DFT results

Within LAK on r2SCAN geometries, an O atom (bonded to 3 Ga; 2.85 Å from the defect) at an O vacancy (charge +2; the missing O was bonded to 1 In and 2 Ga; nearest metals Ga at 2.4 Å, In at 2.5 Å, Ga at 3.4 Å, In at 3.4 Å and Ga at 3.4 Å) in a-In–Ga–Zn–O with cation ratio In:Ga:Zn = 2:3:1 (remark: such values missed their lab check; a learned potential made the glass; includes a lasting rearrangement of the glass) is found to have a C_Q (e²qQ/h) of ¹⁷O of 5.69 MHz.

Within LAK on r2SCAN geometries, an O atom (bonded to 3 Ga; 3.43 Å from the defect) at an O vacancy holding one H (charge +1; as H on metal; the missing O was bonded to 2 Ga and 2 Zn; nearest metals Zn at 1.9 Å, Ga at 1.9 Å, Zn at 2.4 Å, Ga at 2.4 Å and Zn at 3.4 Å) in amorphous gallium-zinc oxide (2:1 Ga:Zn) (remark: such values missed their lab check; a learned potential made the glass) is found to have a C_Q (e²qQ/h) of ¹⁷O of 3.97 MHz.

An O atom (bonded to 2 Ga and 1 Zn at 1.81 to 1.93 Å) in amorphous gallium-zinc oxide (1:1 Ga:Zn) (defect-free, quenched sample 3) was studied in r2SCAN with semicore states (remark: such values missed their lab check; a learned potential made the glass), where its C_Q (e²qQ/h) of ¹⁷O equals 5.27 MHz.

Within r2SCAN, an O atom (bonded to 2 Ga and 1 Zn; 3.04 Å from the defect) at an O vacancy with one H 2.1 Å away (charge -1; as H on metal; the missing O was bonded to 3 Ga; the metals nearest to the vacant site are Ga at 1.5 Å, Ga at 1.7 Å, Ga at 2.5 Å, Ga at 3.5 Å and Zn at 3.5 Å) in amorphous gallium-zinc oxide (5:1 Ga:Zn) (remark: such values missed their lab check; a learned potential made the glass; metals trap two of the electrons) is found to have a C_Q (e²qQ/h) of ¹⁷O of 4.62 MHz and an EFG asymmetry parameter η of 0.42.

Within HSE06 on r2SCAN geometries, an O atom (bonded to 1 In and 2 Ga; 3.35 Å from the defect) at an O vacancy (charge 0; the missing O was bonded to 2 In and 1 Ga; nearest metals Ga at 1.7 Å, In at 1.9 Å, In at 2.4 Å, In at 3.0 Å and Ga at 3.1 Å) in amorphous In-Ga oxide (In:Ga = 2:1) (remark: such values missed their lab check; a learned potential made the glass) is found to have a C_Q (e²qQ/h) of ¹⁷O of 5.25 MHz.

Within LAK on r2SCAN geometries, an O atom (bonded to 1 In and 2 Ga at 1.81 to 2.09 Å) in a-In–Ga–Zn–O with cation ratio In:Ga:Zn = 1:4:1 (defect-free, quenched sample 8) (remark: such values missed their lab check; a learned potential made the glass) is found to have a C_Q (e²qQ/h) of ¹⁷O of 4.23 MHz.

Within LAK on r2SCAN geometries, an O atom (bonded to 2 In and 2 Zn at 1.95 to 2.14 Å) in amorphous indium-zinc oxide (2:1 In:Zn) (defect-free, quenched sample 8) (remark: such values missed their lab check; a learned potential made the glass) is found to have a C_Q (e²qQ/h) of ¹⁷O of 1.32 MHz.

Within HSE06 on r2SCAN geometries, an O atom (bonded to 2 In and 2 Ga; 2.72 Å from the defect) at an O vacancy holding one H (charge -1; as H on metal; the missing O was bonded to 2 In, 1 Ga and 1 Zn; nearest metals Zn at 1.8 Å, Ga at 2.0 Å, In at 2.2 Å, In at 2.6 Å and In at 3.3 Å) in a-In–Ga–Zn–O with cation ratio In:Ga:Zn = 3:2:1 (remark: such values missed their lab check; a learned potential made the glass; it may ionize in a larger cell; metals trap two of the electrons, and in HSE06 such forms are almost never as stable as charge +1; includes a lasting rearrangement of the glass) is found to have a C_Q (e²qQ/h) of ¹⁷O of -3.07 MHz.

An O atom (bonded to 2 In and 1 Ga; to 2 In and 2 Ga without the defect; 2.48 Å from the defect) at an O vacancy holding two H (charge +2; as one H on metal and a hydroxyl; the missing O was bonded to 2 Ga; nearest metals Ga at 1.8 Å, Ga at 2.0 Å, Ga at 2.7 Å, In at 3.3 Å and In at 3.5 Å) in amorphous In-Ga oxide (In:Ga = 1:2) was studied in LAK on r2SCAN geometries (remark: such values missed their lab check; a learned potential made the glass), where its C_Q (e²qQ/h) of ¹⁷O equals -3.29 MHz.

An O atom (bonded to 3 Ga; 3.31 Å from the defect) at an O vacancy with one H 4.1 Å away (charge +1; as H on metal; the missing O was bonded to 3 Ga; the metals nearest to the vacant site are Ga at 2.2 Å, Ga at 2.6 Å, Ga at 2.9 Å, Ga at 3.1 Å and Ga at 3.1 Å) in amorphous indium-gallium oxide (1:5 In:Ga) was studied in r2SCAN (remark: such values missed their lab check; a learned potential made the glass), where its C_Q (e²qQ/h) of ¹⁷O equals 5.19 MHz and its EFG asymmetry parameter η equals 0.41.